{"formula": "Sc₂FePt", "sg": "Fm3̄m, #225", "case": "Al substituting for Fe (Al(Fe)), sublattice concentration 1/8", "xc": "GGA-PBEsol", "remark": "doubtful", "M_tot per cell [μ_B]": 1.975}
{"formula": "Bi₂Se₃O₁₀", "sg": "C2/c, #15", "case": "Cd substituting for Bi (Cd(Bi)), sublattice concentration 1/4", "xc": "GGA-PBEsol", "M_tot per cell [μ_B]": 1, "highest spin magnetic moment among all atomic sites [μ_B]": 0.178}
{"formula": "tetragonal BaMoO₄", "case": "Ga substituting for Mo (Ga(Mo)), 25% Ga-doped", "xc": "r²SCAN", "M_tot per cell [μ_B]": 3, "highest spin magnetic moment among all atomic sites [μ_B]": 0.661}
{"formula": "zircon-type ScVO₄", "case": "Ga substituting for vanadium (Ga(V)), sublattice concentration 1/8", "xc": "r²SCAN", "M_tot per cell [μ_B]": 2, "highest spin magnetic moment among all atomic sites [μ_B]": 0.357}
{"formula": "kesterite Cu₂ZnSnSe₄", "case": "W substituting for Cu (W(Cu)) (site 1 of 2), sublattice concentration 1/8", "xc": "HSE06", "remark": "doubtful", "M_tot per cell [μ_B]": 0.251, "highest spin magnetic moment among all atomic sites [μ_B]": 0.013}
{"formula": "ZrGe₂N₄", "sg": "R3m, #160", "case": "Fe substituting for Ge (Fe(Ge)) (3-fold site), sublattice concentration 1/8", "xc": "PBEsol+SOC", "M_tot per cell [μ_B]": 3.999, "highest spin magnetic moment among all atomic sites [μ_B]": 3.044, "maximum absolute m_orb over all atomic sites [μ_B]": 0.011}
{"formula": "Rb₂PdH₆", "sg": "Fm3̄m, #225", "case": "Sr substituting for Rb (Sr(Rb)), sublattice concentration 1/8", "xc": "r²SCAN", "remark": "doubtful", "M_tot per cell [μ_B]": 0.072, "highest spin magnetic moment among all atomic sites [μ_B]": 0.004}
{"formula": "MgTiF₆", "sg": "P3̄1c, #163", "case": "In substituting for Ti (In(Ti)), sublattice concentration 1/6", "xc": "vdW-DF-cx", "M_tot per cell [μ_B]": 1, "highest spin magnetic moment among all atomic sites [μ_B]": 0.131}